Simulation summary

compound & space group & system & method & remark & result \\
\hline
the first transition state in the aqueous cleavage of the Si-O bond of Si(OH)3-OSn(OH)3 (a cluster model of a silicate of Sn) by OH⁻ & - & 3 further explicit waters, etchant at 1 mol/L, associative path; at this point: Si-O forms and H transfer & ωB97M-V/SMD//B3LYP-D4 & - & Wiberg index of the scissile Si–O bond to the leaving group 0.59; IAO charge on the central Si atom 1.88 e; leaving-oxygen IAO charge -0.85 e; WBI(Si–O, forming) 0.43 \\
Si₀.₅Ge₀.₅(100)-(2×1), with one H on each dimer atom & - & etch step F2(g) → 2 F (together on the site's own Si), with the surface's Ge-Si and Si-H parted, and Ge-H formed (the first reaction of F2 near the Si-Ge dimer bond of (*Ge)2(*GeH)SiH), near the site: one Ge atom starts bonded to H at 1.54, Si at 2.40, Si at 2.41, Si at 2.44 Å, 1.22 nm² cell & ωB97M-V//r²SCAN+rVV10 & not checked against measurements; one random arrangement of the alloy; other bonds change too & E(product) − E(separated reactants) -7.42 eV \\
amorphous mixed oxide of indium, gallium and zinc in the atomic proportions 3:1:1 & - & H atom (of a hydroxyl; nearest O at 0.990 and 1.84 Å; its O has Zn at 2.02 Å (which has 4 O), In at 2.19 Å (6 O), In at 2.35 Å (6 O)) at interstitial H (charge +1; as a hydroxyl; nearest metals Zn at 2.3 Å, In at 2.6 Å, In at 2.6 Å, In at 2.6 Å and In at 3.0 Å) & LAK on r²SCAN geometries & such values missed their lab check, which had only other elements; a learned potential made the glass; the structure isn't a minimum in HSE06; includes a lasting rearrangement of the glass & nuclear quadrupole coupling constant C_Q of ²H 0.221 MHz; EFG asymmetry parameter η 0.08 \\
cubic Y₂O₃ & Ia3̄ & substitutional zirconium impurity at the yttrium site adjacent to a substitutional fluorine impurity at the oxygen site (ZrY–FO), charge +1, spin 1/2, on the Y site with 6 O at a mean 2.28 Å, about C1 symmetry, nucleus: Zr with 5 O at 2.06 to 2.25 Å, part of the defect and with the most spin & r²SCAN on HSE06 geometries & not checked against measurements & quadrupole interaction constant eQV_zz/h for zirconium-91 -81.8 MHz \\
Pb-doped Si₃Ge (P-4m2, 1.5×10²¹ cm⁻³, 4.17% of Si sites substituted) & - & ordered alloy, periodic array of neutral dopants, site beside 2 Si and 2 Ge, at the undoped r2SCAN lattice, site symmetry mm2, no spin-orbit coupling & TASK on r²SCAN geometries & not checked against measurements; another form is close in energy, and other methods may prefer it & doped-to-undoped conduction band velocity ratio at the filling level for one electron per dopant, corrected for supercell band folding 0.99; conduction-band unfolding weight at the nominal Fermi energy for one electron per impurity 95 %; Pb contribution to the conduction band at the energy reached by filling it with one electron per dopant 4.6 %; site-projected conduction-band weight (replaced atom, before doping, at the level reached with one electron per dopant) 3.0 % \\
Zn₀.₆₇Mg₀.₃₃O in the NaCl (B1) structure with 4.17% indium on the metal sites and compensating metal vacancies on 2.08% of them & - & stress-free, one quasi-random Zn29Mg16In2O48 cell & DFT-r2SCAN & not checked against measurements & a 4.264 Å \\
Se-doped 3C-SiC (F-43m, 7.6×10²⁰ cm⁻³, 1.56% of C sites substituted) & - & periodic array of neutral dopants, at the undoped r2SCAN lattice, no spin-orbit coupling & HSE06 on r²SCAN geometries & not checked against measurements & Fermi level relative to the conduction band minimum of the undoped host at the same electron concentration with a jellium background 0.668 eV \\
amorphous SiO₂ with 4.1 × 10¹⁴ F atoms/cm² & - & etch step (*O)2SiF2 + ClF3(g) → (*O)SiF3 + *OClF2 (ClF3 breaking the Si-O back bond), at the Si that starts bonded to F at 1.56, F at 1.58, O at 1.60 and O at 1.61 Å, whose 1.61 Å bond breaks, 1.45 nm² cell & transition-state theory on HSE06-D3(BJ)//r²SCAN+rVV10 & r2SCAN+rVV10 missed its lab check on barriers; a lower path may exist; one patch of a glass that a learned potential made; one site of one small amorphous model; the surface is metastable, as it has a lower form & log10 of the forward rate per vacant site (s⁻¹) from the gas at a reactant partial pressure of 1 Torr and 25 °C -11.1; log10 of the forward rate per vacant site (s⁻¹) from the gas at a reactant partial pressure of 1 Torr and 250 °C -6.1; log10 of the forward rate per vacant site (s⁻¹) from the gas at a reactant partial pressure of 1 Torr and 600 °C -3.2; log₁₀ of the surface reaction rate constant k (s⁻¹) from the adsorbed state at 25 °C -5.1; log₁₀ of the surface reaction rate constant k (s⁻¹) from the adsorbed state at 250 °C 2.1; log₁₀ of the surface reaction rate constant k (s⁻¹) from the adsorbed state at 600 °C 6.0 \\
A-type La₂O₃ & - & substitutional nitrogen impurity at the oxygen site adjacent to a substitutional hafnium impurity at the lanthanum site (NO–HfLa), in its lowest form at each charge & DFT-HSE06 & the supercell may bias an open shell's anisotropy; not checked against measurements & formation energy change ΔE_form at the VBM for defect charge +3 and a -1.5% hydrostatic change in cell volume 44 meV; formation energy change ΔE_form at the VBM for defect charge +3 and a +1.5% hydrostatic change in cell volume -56 meV; change in defect formation energy at -2% biaxial strain in the (001) plane for charge state +3, with the Fermi level at the VBM 168 meV; change in defect formation energy at +2% biaxial strain in the (001) plane for charge state +3, with the Fermi level at the VBM 69 meV; formation energy at -1% strain under [100] uniaxial stress relative to the unstrained crystal, charge state +3, energetically most favourable orientation, Fermi level at the valence band maximum 95 meV; formation energy at +1% strain under [100] uniaxial stress relative to the unstrained crystal, charge state +3, energetically most favourable orientation, Fermi level at the valence band maximum 18 meV \\
Si₂CN₄ & Aea2 & substitutional chromium impurity at the carbon site (CrC) & r²SCAN with HSE06 band edges & less sure for a partly filled d or f shell; the host's gap may be too narrow; this method missed its lab check & trap level Et − Ev (+2/+1) 0.58 eV; trap depth Ec − Et (+2/+1) 5.19 eV; trap level Et − Ev (+1/0) 2.01 eV; trap depth Ec − Et (+1/0) 3.76 eV; trap level Et − Ev (0/-1) 3.67 eV; trap depth Ec − Et (0/-1) 2.10 eV \\
diamond cubic Si & Fd3̄m & silicon vacancy adjacent to substitutional sulfur (VSi–SSi), in its lowest form at each charge & DFT-r2SCAN & - & lowest principal value of the defect elastic dipole, q = -1, Fermi energy at the valence-band maximum (expansion positive) -19.4 eV; second-largest principal value of the elastic dipole tensor Pij at q = -1 with the Fermi level at the valence band edge (positive sign for expansion) -8.8 eV; P1 in the -1 charge state for EF = Ev (elastic dipole principal values ordered P1 ≥ P2 ≥ P3, positive for dilatation of the crystal) -4.6 eV \\
amorphous In-Zn oxide (In:Zn = 2:1) & - & O atom (neighbours In at 2.11 Å (which has 5 O), In at 2.13 Å (5 O), In at 2.32 Å (5 O), In at 2.33 Å (6 O)), defect-free, quenched sample 3, 1 eV broadening, energy scale calibrated to ZnO's measured peak & r²SCAN with half a core hole & such values missed their lab check; a learned potential made the glass & rising-edge energy at 0.25 Mb in the O K-edge absorption spectrum 531.42 eV; intensity-weighted mean energy of the O K-edge absorption (528–548 eV) 538.11 eV; photon energy of the 1st of 3 absorption maxima at the oxygen K edge 533.4 eV; absorption peak position E_peak at the O K edge (peak 2 of 3) 536.2 eV; E_peak (O K-edge absorption, peak 3 of 3) 541.7 eV \\
Zn₃MgSe₄ & P4̄3m & substitutional iron impurity at the magnesium site (FeMg), an ordered alloy & DFT-HSE06 & this method missed its lab check on levels & emission linewidth at 300 K for electron capture by the +1 charge state 0.30 eV \\
a Si vacancy near the interface of SiO2 on Si0.75Ge0.25(001) strained to Si & - & 7.8 Å into the Si0.75Ge0.25 from interface 1, at a site bonded to 1 Ge + 3 Si & DFT-HSE06 & one site in one model; this method missed its lab check & effective U for charge state +1 0.23 eV; effective U for charge state 0 0.61 eV; effective U for charge state -1 0.26 eV \\
amorphous mixed oxide of indium, gallium and zinc in the atomic proportions 3:2:1 & - & O atom (bonded to 2 In and 1 Ga at 1.82 to 2.33 Å), defect-free, quenched sample 5 & HSE06 on r²SCAN geometries & such values missed their lab check; a learned potential made the glass & ¹⁷O NMR quadrupolar coupling parameter C_Q 5.63 MHz \\
gas-phase reaction of CoCl₂ with HN(CH₃)₂ giving Co(N(CH₃)₂)Cl and HCl & - & - & CCSD(T)//ωB97X-D3(BJ) & the same calculation in ωB97M-V missed its lab check on transition metals' reaction enthalpies & enthalpy of reaction at 298 K 78.4 kJ/mol \\